Simulation summary

## gaseous AlEt, name: ethylaluminium
G0W0@ωB97X-D3(BJ)//ωB97X-D3(BJ) results
remark: not checked against measurements
negative of the energy of occupied level 2 relative to vacuum, counted from the highest, degenerate levels grouped: 11.5 eV
negative of the energy of occupied level 3 relative to vacuum, counted from the highest, degenerate levels grouped: 12.5 eV
negative of the energy of occupied level 4 relative to vacuum, counted from the highest, degenerate levels grouped: 12.8 eV
negative of the energy of occupied level 5 relative to vacuum, counted from the highest, degenerate levels grouped: 14.8 eV
negative of the energy of occupied level 6 relative to vacuum, counted from the highest, degenerate levels grouped: 15.1 eV
negative of the energy of occupied level 7 relative to vacuum, counted from the highest, degenerate levels grouped: 20.0 eV

## gaseous Te(NHMe)2, name: bis(methylamido)tellurium
G0W0@ωB97X-D3(BJ)//ωB97X-D3(BJ) results
remark: not checked against measurements
negative of the energy of occupied level 2 relative to vacuum, counted from the highest, degenerate levels grouped: 8.8 eV
negative of the energy of occupied level 3 relative to vacuum, counted from the highest, degenerate levels grouped: 9.9 eV
negative of the energy of occupied level 4 relative to vacuum, counted from the highest, degenerate levels grouped: 11.2 eV
negative of the energy of occupied level 5 relative to vacuum, counted from the highest, degenerate levels grouped: 12.9 eV
negative of the energy of occupied level 6 relative to vacuum, counted from the highest, degenerate levels grouped: 14.0 eV
negative of the energy of occupied level 7 relative to vacuum, counted from the highest, degenerate levels grouped: 14.5 eV

## gaseous InH2Cl, name: chlorodihydridoindium
G0W0@ωB97X-D3(BJ)//ωB97X-D3(BJ) results
remark: not checked against measurements
negative of the energy of occupied level 2 relative to vacuum, counted from the highest, degenerate levels grouped: 11.4 eV
negative of the energy of occupied level 3 relative to vacuum, counted from the highest, degenerate levels grouped: 11.7 eV
negative of the energy of occupied level 4 relative to vacuum, counted from the highest, degenerate levels grouped: 12.1 eV
negative of the energy of occupied level 5 relative to vacuum, counted from the highest, degenerate levels grouped: 15.1 eV
negative of the energy of occupied level 6 relative to vacuum, counted from the highest, degenerate levels grouped: 23.8 eV
negative of the energy of occupied level 7 relative to vacuum, counted from the highest, degenerate levels grouped: 25.5 eV

## gaseous InMe2(NCO), name: (isocyanato)dimethylindium
G0W0@ωB97X-D3(BJ)//ωB97X-D3(BJ) results
remark: not checked against measurements
negative of the energy of occupied level 2 relative to vacuum, counted from the highest, degenerate levels grouped: 10.3 eV
negative of the energy of occupied level 3 relative to vacuum, counted from the highest, degenerate levels grouped: 10.6 eV
negative of the energy of occupied level 4 relative to vacuum, counted from the highest, degenerate levels grouped: 12.1 eV
negative of the energy of occupied level 5 relative to vacuum, counted from the highest, degenerate levels grouped: 14.4 eV
negative of the energy of occupied level 6 relative to vacuum, counted from the highest, degenerate levels grouped: 14.8 eV
negative of the energy of occupied level 7 relative to vacuum, counted from the highest, degenerate levels grouped: 15.7 eV

## gaseous SnCl3(OtBu), name: (tert-butoxo)trichlorotin
G0W0@ωB97X-D3(BJ)//ωB97X-D3(BJ) results
remark: not checked against measurements
negative of the energy of occupied level 2 relative to vacuum, counted from the highest, degenerate levels grouped: 11.2 eV
negative of the energy of occupied level 3 relative to vacuum, counted from the highest, degenerate levels grouped: 12.1 eV
negative of the energy of occupied level 4 relative to vacuum, counted from the highest, degenerate levels grouped: 12.4 eV
negative of the energy of occupied level 5 relative to vacuum, counted from the highest, degenerate levels grouped: 12.6 eV
negative of the energy of occupied level 6 relative to vacuum, counted from the highest, degenerate levels grouped: 13.0 eV
negative of the energy of occupied level 7 relative to vacuum, counted from the highest, degenerate levels grouped: 13.6 eV

## gaseous CdCl2, name: cadmium dichloride
G0W0@ωB97X-D3(BJ)//ωB97X-D3(BJ) results
remark: not checked against measurements
negative of the energy of occupied level 2 relative to vacuum, counted from the highest, degenerate levels grouped: 12.0 eV
negative of the energy of occupied level 3 relative to vacuum, counted from the highest, degenerate levels grouped: 12.5 eV
negative of the energy of occupied level 4 relative to vacuum, counted from the highest, degenerate levels grouped: 13.2 eV
negative of the energy of occupied level 5 relative to vacuum, counted from the highest, degenerate levels grouped: 19.4 eV
negative of the energy of occupied level 6 relative to vacuum, counted from the highest, degenerate levels grouped: 19.7 eV
negative of the energy of occupied level 7 relative to vacuum, counted from the highest, degenerate levels grouped: 24.6 eV

## gaseous TeMe(NiPr2), name: (diisopropylamido)(methyl)tellurium
G0W0@ωB97X-D3(BJ)//ωB97X-D3(BJ) results
remark: not checked against measurements
negative of the energy of occupied level 2 relative to vacuum, counted from the highest, degenerate levels grouped: 8.0 eV
negative of the energy of occupied level 3 relative to vacuum, counted from the highest, degenerate levels grouped: 10.6 eV
negative of the energy of occupied level 4 relative to vacuum, counted from the highest, degenerate levels grouped: 11.3 eV
negative of the energy of occupied level 5 relative to vacuum, counted from the highest, degenerate levels grouped: 11.5 eV
negative of the energy of occupied level 6 relative to vacuum, counted from the highest, degenerate levels grouped: 12.0 eV
negative of the energy of occupied level 7 relative to vacuum, counted from the highest, degenerate levels grouped: 12.5 eV

## gaseous SbH2(NMe2), name: (dimethylamido)dihydridoantimony
G0W0@ωB97X-D3(BJ)//ωB97X-D3(BJ) results
remark: not checked against measurements
negative of the energy of occupied level 2 relative to vacuum, counted from the highest, degenerate levels grouped: 9.5 eV
negative of the energy of occupied level 3 relative to vacuum, counted from the highest, degenerate levels grouped: 11.8 eV
negative of the energy of occupied level 4 relative to vacuum, counted from the highest, degenerate levels grouped: 12.2 eV
negative of the energy of occupied level 5 relative to vacuum, counted from the highest, degenerate levels grouped: 13.1 eV
negative of the energy of occupied level 6 relative to vacuum, counted from the highest, degenerate levels grouped: 14.0 eV
negative of the energy of occupied level 7 relative to vacuum, counted from the highest, degenerate levels grouped: 15.2 eV

## gaseous SnH(NH2)3, name: triamidohydridotin
G0W0@ωB97X-D3(BJ)//ωB97X-D3(BJ) results
remark: not checked against measurements
negative of the energy of occupied level 2 relative to vacuum, counted from the highest, degenerate levels grouped: 9.7 eV
negative of the energy of occupied level 3 relative to vacuum, counted from the highest, degenerate levels grouped: 10.5 eV
negative of the energy of occupied level 4 relative to vacuum, counted from the highest, degenerate levels grouped: 12.0 eV
negative of the energy of occupied level 5 relative to vacuum, counted from the highest, degenerate levels grouped: 12.9 eV
negative of the energy of occupied level 6 relative to vacuum, counted from the highest, degenerate levels grouped: 13.3 eV
negative of the energy of occupied level 7 relative to vacuum, counted from the highest, degenerate levels grouped: 16.2 eV

## gaseous Te(iPr)F, name: fluoro(isopropyl)tellurium
G0W0@ωB97X-D3(BJ)//ωB97X-D3(BJ) results
remark: not checked against measurements
negative of the energy of occupied level 2 relative to vacuum, counted from the highest, degenerate levels grouped: 10.5 eV
negative of the energy of occupied level 3 relative to vacuum, counted from the highest, degenerate levels grouped: 12.9 eV
negative of the energy of occupied level 4 relative to vacuum, counted from the highest, degenerate levels grouped: 14.0 eV
negative of the energy of occupied level 5 relative to vacuum, counted from the highest, degenerate levels grouped: 14.1 eV
negative of the energy of occupied level 6 relative to vacuum, counted from the highest, degenerate levels grouped: 14.3 eV
negative of the energy of occupied level 7 relative to vacuum, counted from the highest, degenerate levels grouped: 14.5 eV

## gaseous InMe2F, name: fluorodimethylindium
G0W0@ωB97X-D3(BJ)//ωB97X-D3(BJ) results
remark: not checked against measurements
negative of the energy of occupied level 2 relative to vacuum, counted from the highest, degenerate levels grouped: 11.5 eV
negative of the energy of occupied level 3 relative to vacuum, counted from the highest, degenerate levels grouped: 12.5 eV
negative of the energy of occupied level 4 relative to vacuum, counted from the highest, degenerate levels grouped: 14.2 eV
negative of the energy of occupied level 5 relative to vacuum, counted from the highest, degenerate levels grouped: 14.3 eV
negative of the energy of occupied level 6 relative to vacuum, counted from the highest, degenerate levels grouped: 14.5 eV
negative of the energy of occupied level 7 relative to vacuum, counted from the highest, degenerate levels grouped: 22.1 eV

## gaseous InMe2(NH2), name: amidodimethylindium
G0W0@ωB97X-D3(BJ)//ωB97X-D3(BJ) results
remark: not checked against measurements
negative of the energy of occupied level 2 relative to vacuum, counted from the highest, degenerate levels grouped: 9.5 eV
negative of the energy of occupied level 3 relative to vacuum, counted from the highest, degenerate levels grouped: 10.6 eV
negative of the energy of occupied level 4 relative to vacuum, counted from the highest, degenerate levels grouped: 13.8 eV
negative of the energy of occupied level 5 relative to vacuum, counted from the highest, degenerate levels grouped: 13.9 eV
negative of the energy of occupied level 6 relative to vacuum, counted from the highest, degenerate levels grouped: 15.5 eV
negative of the energy of occupied level 7 relative to vacuum, counted from the highest, degenerate levels grouped: 21.6 eV

## gaseous MgH(NHMe), name: hydrido(methylamido)magnesium
G0W0@ωB97X-D3(BJ)//ωB97X-D3(BJ) results
remark: not checked against measurements
negative of the energy of occupied level 2 relative to vacuum, counted from the highest, degenerate levels grouped: 10.3 eV
negative of the energy of occupied level 3 relative to vacuum, counted from the highest, degenerate levels grouped: 11.6 eV
negative of the energy of occupied level 4 relative to vacuum, counted from the highest, degenerate levels grouped: 13.7 eV
negative of the energy of occupied level 5 relative to vacuum, counted from the highest, degenerate levels grouped: 14.3 eV
negative of the energy of occupied level 6 relative to vacuum, counted from the highest, degenerate levels grouped: 15.4 eV
negative of the energy of occupied level 7 relative to vacuum, counted from the highest, degenerate levels grouped: 21.0 eV

## gaseous Ga(NCO)3, name: tris(isocyanato)gallium
G0W0@ωB97X-D3(BJ)//ωB97X-D3(BJ) results
remark: not checked against measurements
negative of the energy of occupied level 2 relative to vacuum, counted from the highest, degenerate levels grouped: 12.0 eV
negative of the energy of occupied level 3 relative to vacuum, counted from the highest, degenerate levels grouped: 12.4 eV
negative of the energy of occupied level 4 relative to vacuum, counted from the highest, degenerate levels grouped: 16.2 eV
negative of the energy of occupied level 5 relative to vacuum, counted from the highest, degenerate levels grouped: 16.4 eV
negative of the energy of occupied level 6 relative to vacuum, counted from the highest, degenerate levels grouped: 17.0 eV
negative of the energy of occupied level 7 relative to vacuum, counted from the highest, degenerate levels grouped: 17.7 eV